| Crystal | System | Method | Remark | Segregation energy from the same sort of site in bulk TiSi2 (negative if bound) at the most stable site [eV] |
|---|---|---|---|---|
| Cl substituting for Ti at the (131) twin boundary in C54 TiSi2 | 1.37 solute atoms per nm², with a the shortest axis and c the longest | RPBE | not checked against measurements | -1.21 |